Q: What does r2SCAN meta-GGA give for AgIn5 in P-62m?
A: The enthalpy of formation is 0.1 eV/atom.

Q: What does PET-OMAD-S (machine-learned potential) give for Sr3S2Te in P-3m1?
A: The enthalpy of formation is -2.0 eV/atom.

Q: What does DFT-LDA give for ScPd2In2 in P-3m1?
A: The enthalpy of formation is -0.7 eV/atom.

Q: What does DFT (PBEsol) give for NaPt2Te3 in R-3m?
A: The enthalpy of formation is -0.5 eV/atom.

Q: What does PET-OMat-S (machine-learned potential) give for Eu2Rh4AsP3 in Amm2?
A: The enthalpy of formation is -1.0 eV/atom.

Q: What does DFT (PBEsol) give for Sc3Ru2Pt in P4/mmm?
A: The enthalpy of formation is -0.8 eV/atom.

Task: estimate the r2SCAN meta-GGA result for Ca2ScTaO6 in Fm-3m.
Answer: enthalpy of formation -3.4 eV/atom

Q: What does mBEEF give for karrooite (MgTi2O5) in Cmcm?
A: The enthalpy of formation is -3.3 eV/atom.
When it is measured, the formation enthalpy is -2509.3 kJ/mol, or -3.251 eV/atom (298 K, solution calorimetry).

Task: estimate the r2SCAN meta-GGA result for Sc3O in P63/mcm.
Answer: enthalpy of formation -1.6 eV/atom

Task: estimate the DFT (PBEsol) result for ZrV2CuN in P4/mmm.
Answer: enthalpy of formation -0.6 eV/atom

Task: estimate the DFT-LDA result for KNa3C4N4 in Fmm2 (remark: doubtful: it includes the strain energy of another functional's geometry).
Answer: enthalpy of formation -0.2 eV/atom

Task: estimate the SevenNet-0 (machine-learned potential) result for Cd4HgSSeTe3 in Cm.
Answer: enthalpy of formation -0.5 eV/atom

Q: What does RPA@r2SCAN give for W2RuNi in P4/mmm?
A: The enthalpy of formation is 0.1 eV/atom.

Q: What does PET-OMat-S (machine-learned potential) give for HfTaGe4 in C2/m?
A: The enthalpy of formation is -0.2 eV/atom.

Q: What does DFT-LDA give for CaIrSn3 in I4mm?
A: The enthalpy of formation is -0.4 eV/atom.

Q: What does DFT (PBEsol) give for Cd5MgSSe5 in R3?
A: The enthalpy of formation is -0.7 eV/atom.

Task: estimate the SCAN result for AlNbO4 in Cmmm.
Answer: enthalpy of formation -3.1 eV/atom

Q: What does MS-PBEl give for Ga2AlNSb2 in P3m1?
A: The enthalpy of formation is 0.2 eV/atom.

Q: What does DFT (PBEsol) give for Na3Ag3Sb2 in R-3m?
A: The enthalpy of formation is -0.2 eV/atom.

Q: What does HSE06 hybrid DFT give for Ca2YS3 in P-3m1 (remark: doubtful: it includes the strain energy of another functional's geometry)?
A: The enthalpy of formation is -2.3 eV/atom.

Q: What does r2SCAN meta-GGA give for Hf2P2TeSe in Imm2?
A: The enthalpy of formation is -1.0 eV/atom.

Task: estimate the DFT-LDA result for SnHfSi2O8 in Cmmm.
Answer: enthalpy of formation -2.9 eV/atom

Task: estimate the HSE06 hybrid DFT result for HfNbZn2 in Fm-3m.
Answer: enthalpy of formation 0.0 eV/atom

Task: estimate the DFT (PBEsol) result for CaZn2SnSi in I-4m2.
Answer: enthalpy of formation -0.2 eV/atom

Q: What does DFT (PBEsol) give for LiYSn2 in I4/mmm?
A: The enthalpy of formation is -0.6 eV/atom.

Task: estimate the r2SCAN+rVV10 result for WOF3 in Cmcm.
Answer: enthalpy of formation -2.7 eV/atom

Q: What does HSE06+D3(BJ) give for TlGaSSe in R3m?
A: The enthalpy of formation is -0.4 eV/atom.

Task: estimate the r2SCAN meta-GGA result for YGaGe2 in P4/mmm.
Answer: enthalpy of formation -0.4 eV/atom

Task: estimate the rev-vdW-DF2 result for Cd2Hg2ZnTe5 in Cm (remark: doubtful: it includes the strain energy of another functional's geometry).
Answer: enthalpy of formation -0.3 eV/atom

Task: estimate the r2SCAN+rVV10 result for YPtNi in Imma.
Answer: enthalpy of formation -0.9 eV/atom

Task: estimate the r2SCAN meta-GGA result for TaNbPt4Al6 in I4/mmm.
Answer: enthalpy of formation -0.8 eV/atom

Task: estimate the r2SCAN+D4 result for CsSbTe2 in R3m.
Answer: enthalpy of formation -0.6 eV/atom